Calculated properties

## TaRh$_{2}$Ni in I4/mmm, (100) face, 5.8-Å-thick slab
mBEEF results
remark: doubtful: it includes the strain energy of another functional's geometry
surface energy: 2.51 J/m²

## Al$_{4}$AsSb$_{3}$ in P3m1
LDA results
remark: doubtful: the gap is so narrow that the bands may be inverted
hole mass (harmonic mean over directions): 0.181 m_e

## WCo2Ni in P4/mmm, neutral Co-on-W antisite, 32-atom cell
optB88-vdW results
density of states within about 0.4 eV of the Fermi level: 0.908 states/eV per atom
spin polarisation near the Fermi level: -23.13 %
net spin moment of the cell: 6.104 μB
largest spin moment on one atom: 1.922 μB

## Ti2TaCu6 in P6/mmm
HSE06 results
remark: doubtful: it includes the strain energy of another functional's geometry
energy of formation: 0.00 eV per atom

## CaIr$_{2}$B$_{2}$, (010) surface slab, thickness ≈ 9 Å
HSE06 results
work function: 4.54 eV

## Sr$_{5}$O$_{4}$ in I4/m, (100) face, 8.2-Å-thick slab
LDA results
remark: doubtful
work function: 2.03 eV

## Zr2Mo3Si4 in P21/c, (010) surface, 6.7 Å film
r2SCAN results
mean distance to the nearest neighbour: 2.523 Å
distance between the film's outermost nuclei: 5.335 Å
shortest distance between two atoms: 2.372 Å

## LaPdMnGe$_{2}$ in I$\bar{4}$m2, (100) face, 6.4-Å-thick slab
PBEsol results
work function: 3.84 eV